According to PBEsol, the CrTiN2(110) surface (P4/mmm, No. 123) (slab thickness = 6.2 Å) has a work function of 3.51 eV.
At the PET-OMAD-S (machine-learned potential) level, an As-for-S substitution (As_S) (4-fold site) in AgTaS3 (Cmcm, No. 63) (substitution level 1/18) shows a substitution energy of 1.55 eV.
According to SCAN, a P-for-O substitution (P_O) in t-ZrO2 (substitution level 1/16) has a net spin moment of the cell of 1 μB and a largest spin moment on one atom of 0.288 μB.
According to r2SCAN, a (110) film of RuAl (about 12 Å thick) has a density of states within about 0.2 eV of the Fermi level of 0.838 states/eV per atom.